Computed values

Crystal & Space group & Case & Method & Remark & Result \\
\hline
gaseous SnH3(OH) & - & name: trihydrido(hydroxo)tin & ωB97M-V//ωB97X-D3(BJ) & - & change in the cation's energy on relaxing from the neutral's geometry -0.46 eV \\
clean (100) surface of silicon with p(2×2) ordering of buckled dimers & - & C atom (bonded to 2 H and 2 C) of intact adsorbed EtCOOH, coverage 0.85 per nm² & HSE06 ΔSCF on r2SCAN+rVV10 geometries & not checked against measurements & core-level C 1s binding-energy shift (relative to C bonded to 2 H and 2 C in gaseous EtCOOH) -2.01 eV \\
hydroxylated m-HfO2(-111) slab with 2.3 singly coordinated and 2.3 bridge-bonded OH groups per nm² of surface & - & C atom (in C5H5Hf; bonded to H, 2 C and Hf; one of 5 alike) of the adsorbed product of the step O-H* + (O)2Hf(C5H5)(NMe2)* → (O)3Hf(C5H5)* + HNMe2 (earlier: HfCp(NMe2)3 binds at O-H and loses NMe2 as HNMe2, then the grafted group loses NMe2 as HNMe2 to another O-H), coverage 0.76 per nm² & HSE06 ΔSCF on r2SCAN+rVV10 geometries & not checked against measurements; the product may have lower forms & core-level C 1s binding-energy shift (relative to C bonded to H, 2 C and Hf in gaseous HfCp(NMe2)3) 0.23 eV \\
asymmetric Σ33 CSL boundary in bcc Mo with interstitial C, planes (-2 -13 5)/(-3 -3 2), misorientation 33.6° & - & site ranked 40 of 76 from the most stable by a learned potential, 0.72 solute atoms per nm² & r2SCAN + Landauer transport & this method missed its lab check on pure metals' clean boundaries & specific resistance added to the clean boundary's 0.070 fΩ m²; specific resistance 0.908 fΩ m²; mean electron reflection probability (incident from the (-2 -13 5) grain) 52.8 %; mean electron reflection probability (incident from the (-3 -3 2) grain) 52.1 %; Landauer conductance per area 0.5774 ×10¹⁵ S/m² \\
3C-SiC & - & O_C–V_C, 3C polytype, charge +1, spin 1/2, about Cs symmetry, nucleus: C with 4 Si at 1.87 to 1.90 Å, 1.87 Å from the atom with the most spin, mean of 2 alike & r2SCAN on HSE06 geometries & - & net spin on the atom (in its Voronoi cell) 0.057 electrons \\
(101) face of alpha-cristobalite SiO2 carrying 4.9 hydroxyls per square nanometre as single silanols & - & surface O atom (bonded to H and Si, and to Al of the adsorbate; 0.1 Å below the adsorbate-free surface's top heavy atom) beside the adsorbed product of the step O-AlMe(OiPr)* + O3 → O-AlMe(OCMe2-OOOH)* (earlier: AlMe2(OiPr) monomer binds at O-H and loses Me as CH4), coverage 0.61 per nm² & r2SCAN ΔSCF on r2SCAN+rVV10 geometries & its lab check passed, but had no case like this; the product may have lower forms & core-level O 1s binding energy (from the vacuum level of the adsorbate-free surface, calibrated to one measured line) 539.91 eV; core-level O 1s binding-energy shift (relative to the substrate's own line) 1.94 eV; initial-state part of the O 1s shift (relative to the substrate's own line) 1.64 eV; final-state (screening) part of the O 1s shift (relative to the substrate's own line) 0.30 eV \\
CuAu-type In0.5Ga0.5As & - & V_In defect, net spin 1 μB at charge 0 and 2 μB at charge -1 & HISS & - & mass-weighted displacement ΔQ between the charge states (0/-1) 8.77 amu^½ Å; largest displacement of an atom between the charge states (0/-1) 0.61 Å \\
C & Fd-3m & Zn on C's site, in the growth that favours it most, with chemical potentials relative to the elements of 0 eV for Zn and 0.12 eV for C & r2SCAN with HSE06 band edges & not converged with the cell's size; an unsure finite-size correction; not checked against measurements & formation energy with Fermi level at valence band top (charge -2) 15.30 eV \\
bare CoSi2(111) slab whose topmost trilayer is Si–Co–Si & - & O atom (bonded to C, and to Si of the surface; accepting an H bond from O) of intact adsorbed hexafluoroacetylacetone (enol), coverage 0.91 per nm² & PBEsol ΔSCF on r2SCAN+rVV10 geometries & not checked against measurements & core-level O 1s binding-energy shift (relative to O bonded to C in gaseous Hhfac, after adding the adsorbate-free surface's work function) -2.16 eV \\
rock salt-type Al0.83Sc0.17N:Gd (2.08% of cations) & - & stress-free, one quasi-random Al39Sc8GdN48 cell & LDA & the same calculation in r2SCAN+rVV10 missed its lab check & energy relative to the wurtzite phase 131.5 meV per formula unit \\
aqueous [GaCl3(H2O)] complex & - & tetrahedral, singlet & ωB97M-V/SMD//B3LYP-D4 with no outer waters & - & HOMO energy -10.999 eV; LUMO energy (may be a diffuse state) 0.235 eV; continuum solvation energy -87.0 kJ/mol; dipole moment 8.43 D \\
gas-phase dissociation Ru(allyl)I(CO)2⁺ → Ru(allyl)(CO)2⁺ + I & - & - & ωB97M-V//ωB97X-D3(BJ) & not checked against measurements & dissociation energy at 0 K 1.42 eV \\
the gas-phase dissociative electron attachment e⁻ + guan → (CH3)2NC(N)NCH(CH3)2 + iPr⁻ & - & parent molecule: the neutral radical of the N,N'-diisopropyl-2-dimethylamidoguanidinato ligand & ωB97M-V//ωB97X-D3(BJ) & not checked against measurements & thermochemical threshold energy at 0 K 3.38 eV \\
bond-breaking step that turns adsorbed CH3CH(CH3)NCH into adsorbed CH3C(CH3)NCH plus hydrogen adatom on Ni/Si-terminated NiSi(111) & - & - & RPBE//rev-vdW-DF2 & - & activation barrier from the adsorbed reactant 1.20 eV \\
As on Se's site in free-standing monolayer 2H-MoSe2 & - & - & HSE06 & not checked against measurements & formation energy when neutral (from solid As and solid Se) 1.81 eV \\
amorphous Ta2O5 with one added Cu atom & - & charge +1, mean over cells & RPA on r2SCAN's orbitals & not checked against measurements; a learned potential made the glass; from 1 of 3 cells & change from r2SCAN in the barrier to migrate 10 Å from its lowest site -0.08 eV \\
hydrogenated amorphous silicon, with 10% H (modelled as H12Si108) & - & reaction Si-Si + NH3 → Si-NH2 + H-Si of one molecule with one Si-Si bond, at one 2.36 Å bond picked as typical, with the attacked Si bonded to 4 Si, and the leaving Si to 4 Si at angles of 88°, 102° and 111° to the bond & PBE0-D3(BJ) on r2SCAN+rVV10 geometries & barely checked against measurements; a learned potential made the glass; other bonds change too; probably about 0.2 eV too low, to judge by coupled cluster on molecules; includes the molecule's move from another atom, where it may react more easily; a higher saddle may lie on the way & activation barrier (from the molecule's lowest state beside the bond) 2.16 eV \\
reaction Ru(CH3CH)Cp(CO)2* → RuCp(CO)2* + CH3CH* on Ru(0001) & - & - & harmonic transition-state theory on RPBE//rev-vdW-DF2 & the barrier may be too low, as DFT didn't follow the whole path & log10 of the forward rate constant in s⁻¹ (200 °C) 12.8; log10 of the forward rate constant in s⁻¹ (300 °C) 12.8; log10 of the forward rate constant in s⁻¹ (400 °C) 12.8; log10 of the backward rate constant in s⁻¹ (300 °C, per site at unit coverages) 0.7 \\
gas-phase reaction InCl2(O2CH) → InCl2 + O2CH & - & - & ωB97M-V//PBE0-D3(BJ) & not checked against measurements & bond dissociation enthalpy at 298 K 401.4 kJ/mol; Gibbs energy of reaction at 298 K and 1 bar 346 kJ/mol; Gibbs energy of reaction at 500 K and 1 bar 307 kJ/mol; Gibbs energy of reaction at 700 K and 1 bar 268 kJ/mol \\
gaseous MoMe5 & - & name: pentamethylmolybdenum & B2GP-PLYP-D3(BJ)//ωB97X-D3(BJ) & not checked against measurements & vertical ionization energy 6.98 eV; adiabatic ionization energy (the cation is rearranged) 6.63 eV; adiabatic electron affinity 1.03 eV; anion vertical detachment energy 2.20 eV \\
gaseous GaCl2(NH3) & - & name: amminedichlorogallium & binary-encounter-Bethe (BEB) theory on Hartree-Fock orbitals with an ωB97M-V threshold & not checked against measurements & total electron-impact ionization cross section at 50 eV 11.8 Å²; total electron-impact ionization cross section at 70 eV 12.3 Å²; total electron-impact ionization cross section at 100 eV 11.9 Å²; total electron-impact ionization cross section at 200 eV 9.42 Å²; total electron-impact ionization cross section at 500 eV 5.64 Å²; total electron-impact ionization cross section at 1000 eV 3.49 Å² \\
reactant complex of the gas-phase abstraction Ru(C6H6)(chd) + H → Ru(cyclo[CH2CHCHCHCHCH])(C6H6) + H2 & - & doublet; chd: 1,3-cyclohexadiene & PBE0-D3(BJ)//ωB97X-D3(BJ) & not checked against measurements & enthalpy at 298 K relative to the separated reactants -66.1 kJ/mol \\
gas-phase reaction Li(OtBu) → Li(OH) + Me2C=CH2 & - & - & r2SCAN-D4//PBE0-D3(BJ) & not checked against measurements & activation enthalpy at 298 K (one step) 235.3 kJ/mol \\
amorphous In-Ga-Zn oxide (In:Ga:Zn = 10:1:1) & - & H atom (neighbours Zn at 1.82 Å (which has 5 O), In at 1.97 Å (5 O), In at 2.11 Å (6 O); nearest O at 2.44 and 2.49 Å) at interstitial H (charge -1; as H on metal; nearest metals Zn at 1.8 Å, In at 2.0 Å, In at 2.1 Å, Zn at 3.2 Å and In at 3.3 Å) & r2SCAN & such values missed their lab check, which had only other elements; a learned potential made the glass; usually not the lowest form at this charge & quadrupole coupling C_Q of ²H 0.040 MHz; field-gradient asymmetry η 0.72 \\
NbC & Fm-3m & decohesion between adjacent (111) planes, with a stepped cut in a cell of 6.34 × 6.34 Å at 60° & r2SCAN+rVV10 on r2SCAN geometries & not checked against measurements & relaxed work of separation (both faces together, for the lowest structure found in r2SCAN) 6.70 J/m² \\
layered hexagonal (held flat) AlN with Nd on 25% of the cation sites & - & stress-free, one quasi-random Al36Nd12N48 cell & PBEsol & not checked against measurements & energy relative to the wurtzite phase 261.3 meV per formula unit \\
one boron atom incorporated in MnP-type RhSi at the silicon lattice site 4.2 Å below the (011) surface terminated by silicon & - & axes b < a < c & rev-vdW-DF2 & - & height of B above the clean surface's top atoms -4.28 Å; displacement of B from the lattice site 0.08 Å; distance from B to the nearest Rh 2.29 Å; distance from B to the nearest Si 2.64 Å; Bader charge of B 0.02 e; largest displacement of a host atom 0.15 Å \\
amorphous InGaZnO4 & - & 12 O atoms (those within 4 Å of the defect) at interstitial H (charge -1; as H on metal; nearest metals In at 1.9 Å, In at 1.9 Å, Ga at 2.8 Å, Ga at 2.8 Å and Zn at 3.2 Å) & r2SCAN & not checked against measurements; a learned potential made the glass; usually not the lowest form at this charge; includes a lasting rearrangement of the glass; without the cell's charged background, about 0.2 eV higher per unit of positive charge & mean initial-state O 1s binding-energy shift (relative to the same atoms without the defect) -0.16 eV \\
an isolated pair of neutral Ne and Sb atoms & - & lowest electronic state found, classical scattering by the repulsive part of the potential, by centre-of-mass energy & scalar-relativistic ωB97M-V & not checked against measurements & momentum-transfer cross section (at 100 eV) 3.46 Å²; momentum-transfer cross section (at 300 eV) 2.09 Å²; momentum-transfer cross section (at 1000 eV) 1.02 Å²; momentum-transfer cross section (at 3000 eV) 0.478 Å² \\
wurtzite-structure AlN containing 8.33 at.% zinc and 8.33 at.% hafnium relative to total cations & - & (0001) film at -1% biaxial strain, one quasi-random Al40Zn4Hf4N48 cell & r2SCAN & the same calculation in r2SCAN+rVV10 missed its lab check & optical permittivity perpendicular to c 4.58; optical permittivity along c 4.87 \\
aqueous Si–N bond cleavage by HF and H3O⁺ at a SiF-NH corner site of the Si4(NH)6 cage model of silicon nitride (other corners H-terminated) & - & 3 further explicit waters, etchant at 1 mol/L, its parts already together, associative path & ωB97M-V/SMD//B3LYP-D4 & this method missed its lab check & Gibbs energy of the reactant complex relative to the separated reactants (25 °C) -16.7 kJ/mol; Gibbs energy of the first transition state relative to the separated reactants (Si-F forms and 2 H transfers, 25 °C) -4.9 kJ/mol; Gibbs energy of the intermediate relative to the separated reactants (adduct, 25 °C) -87.3 kJ/mol; Gibbs energy of the product complex relative to the separated reactants (25 °C) -166.6 kJ/mol \\
Ge dangling-bond defect of the Ge_2O≡Ge type near the interface of Al2O3 on Ge(001) & - & 0.3 Å into the Ge from interface 2, the lower (001) face of Ge against Al2O3, total charge 0, reaction: Ge• + HF → Ge-F + H & r2SCAN+rVV10 & one path at one site in one model; the released atom ends up bonded, not free; not checked against measurements & energy of the final state relative to the neutral dangling bond alone and HF in the gas -0.42 eV; reaction energy from separated reactants to separated products 1.58 eV \\